Simulation summary

1. LaScTeO6 (P-31c): r2SCAN energy offset between the first and second valence bands 0.00 eV
2. HfPbNa₂Te₄ (#10): r2SCAN+rVV10 energy offset between the first and second valence bands 0.27 eV
3. C<sub>28</sub>H<sub>14</sub>F<sub>10</sub>N<sub>4</sub> (P-1): r2SCAN+rVV10 energy offset between the first and second valence bands 0.10 eV
4. Ba-Sn-Bi compound Ba<sub>5</sub>SnBi<sub>2</sub> (Pnma): r2SCAN+rVV10 energy offset between the first and second valence bands 0.00 eV
5. Al<sub>4</sub>Si<sub>2</sub>O<sub>8</sub>(OH)F<sub>3</sub> (Pc): r2SCAN energy offset between the first and second valence bands 0.01 eV
6. potassium tantalum oxide KTaO<sub>3</sub> (Pm-3m): r2SCAN energy offset between the first and second valence bands 0.00 eV
7. HoNa₃Cl₆ (#14): r2SCAN+rVV10 energy offset between the first and second valence bands 0.00 eV
8. C18H16Cl2 (P-1): r2SCAN+rVV10 energy offset between the first and second valence bands 0.34 eV
9. Cs<sub>2</sub>HgSb<sub>4</sub>S<sub>8</sub> (P-1): r2SCAN+rVV10 energy offset between the first and second valence bands 0.00 eV
10. Ca<sub>2</sub>NBr (R-3m): r2SCAN energy offset between the first and second valence bands 0.00 eV
11. magnesium aluminum tantalum nitride Mg<sub>2</sub>AlTaN<sub>4</sub> (Pmn2<sub>1</sub>): r2SCAN energy offset between the first and second valence bands 0.00 eV
12. vacancy-ordered double perovskite Cs<sub>2</sub>HfBr<sub>6</sub>: r2SCAN+rVV10 energy offset between the first and second valence bands 0.00 eV
13. rubidium cadmium tin chloride Rb<sub>2</sub>CdSnCl<sub>6</sub> (R-3): r2SCAN+rVV10 energy offset between the first and second valence bands 1.74 eV
14. Li3Mg2F7 (Cmc21): r2SCAN energy offset between the first and second valence bands 0.00 eV
15. lithium bismuth tungsten oxide LiBiW<sub>2</sub>O<sub>8</sub> (P2/c): r2SCAN energy offset between the first and second valence bands 1.28 eV
16. HgGa2I2 (R-3m): r2SCAN+rVV10 energy offset between the first and second valence bands 1.62 eV
17. barium palladium oxide BaPdO<sub>2</sub> (Cmcm): r2SCAN energy offset between the first and second valence bands 0.01 eV
18. C<sub>8</sub>H<sub>8</sub>O<sub>5</sub> (P-1): r2SCAN+rVV10 energy offset between the first and second valence bands 0.01 eV
19. BaBe2CdH8 (P-3m1): r2SCAN energy offset between the first and second valence bands 0.00 eV
20. half-Heusler TbNiSb (F-43m): r2SCAN energy offset between the first and second valence bands 0.00 eV
21. cesium yttrium cadmium selenide CsYCdSe<sub>3</sub> (Cmcm): r2SCAN+rVV10 energy offset between the first and second valence bands 0.02 eV
22. BiMgInBr6 (P-31c): r2SCAN+rVV10 energy offset between the first and second valence bands 0.24 eV
23. LiSb<sub>4</sub>F<sub>13</sub> (I-4): r2SCAN energy offset between the first and second valence bands 0.09 eV
24. C28H16Cd2N4O8 (P-1): r2SCAN+rVV10 energy offset between the first and second valence bands 0.33 eV
25. KZn2(BO3)Br2 (R32): r2SCAN energy offset between the first and second valence bands 0.20 eV
26. C2H6AlBr3Te (Pbcm): r2SCAN+rVV10 energy offset between the first and second valence bands 0.00 eV
27. sodium phosphide Na<sub>3</sub>P<sub>4</sub> (R-3c): r2SCAN energy offset between the first and second valence bands 0.03 eV
28. AgRhF4 (P21/c): r2SCAN energy offset between the first and second valence bands 0.44 eV
29. RbInI4 (R3c): r2SCAN+rVV10 energy offset between the first and second valence bands 0.00 eV
30. Cd<sub>4</sub>TeSe<sub>3</sub> (P-43m): r2SCAN+rVV10 energy offset between the first and second valence bands 0.00 eV
31. cesium antimonide Cs<sub>2</sub>Sb (Pnma): r2SCAN+rVV10 energy offset between the first and second valence bands 0.00 eV
32. Pb5Ti5O14 (P1): r2SCAN+U energy offset between the first and second valence bands 2.09 eV